Relaxed structures from a DFT study of a 4-layer stack of GaS in AbbA BaaB AccA CaaC stacking; sites lettered from the bottom, anions in capitals

They can include metastable forms, forms that only their symmetry keeps from distorting, and reference structures, such as a clean host or a free molecule. Many lattices were held, and may come from another functional.

A free-standing sheet (8 Ga and 8 S atoms), relaxed in r2SCAN+rVV10:
16
Lattice="3.0972 -1.7882 0 3.0972 1.7882 0 0 0 42" pbc="T T F"
S 0 0 7.021
Ga 2.065 0 8.098
Ga 2.065 0 10.536
S 0 0 11.611
S 2.065 0 14.821
Ga 0 0 15.896
Ga 0 0 18.333
S 2.065 0 19.409
S 0 0 22.591
Ga 4.13 0 23.666
Ga 4.13 0 26.104
S 0 0 27.179
S 4.13 0 30.389
Ga 0 0 31.465
Ga 0 0 33.902
S 4.13 0 34.979

A free-standing sheet (8 Ga and 8 S atoms), relaxed in rev-vdW-DF2:
16
Lattice="3.1181 -1.8002 0 3.1181 1.8002 0 0 0 43" pbc="T T F"
S 0 0 7.503
Ga 2.079 0 8.597
Ga 2.079 0 11.05
S 0 0 12.144
S 2.079 0 15.301
Ga 0 0 16.394
Ga 0 0 18.847
S 2.079 0 19.941
S 0 0 23.06
Ga 4.157 0 24.153
Ga 4.157 0 26.606
S 0 0 27.7
S 4.157 0 30.856
Ga 0 0 31.95
Ga 0 0 34.403
S 4.157 0 35.496

A free-standing sheet (8 Ga and 8 S atoms), relaxed in optB86b-vdW:
16
Lattice="3.1107 -1.796 0 3.1107 1.796 0 0 0 43" pbc="T T F"
S 0 0 7.501
Ga 2.074 0 8.597
Ga 2.074 0 11.046
S 0 0 12.143
S 2.074 0 15.3
Ga 0 0 16.396
Ga 0 0 18.845
S 2.074 0 19.941
S 0 0 23.059
Ga 4.148 0 24.155
Ga 4.148 0 26.604
S 0 0 27.701
S 4.148 0 30.857
Ga 0 0 31.953
Ga 0 0 34.403
S 4.148 0 35.499

A free-standing sheet (8 Ga and 8 S atoms), relaxed in LDA:
16
Lattice="3.059 -1.7661 0 3.059 1.7661 0 0 0 42" pbc="T T F"
S 0 0 7.279
Ga 2.039 0 8.362
Ga 2.039 0 10.772
S 0 0 11.855
S 2.039 0 14.913
Ga 0 0 15.997
Ga 0 0 18.408
S 2.039 0 19.491
S 0 0 22.508
Ga 4.079 0 23.592
Ga 4.079 0 26.002
S 0 0 27.086
S 4.079 0 30.145
Ga 0 0 31.229
Ga 0 0 33.639
S 4.079 0 34.721
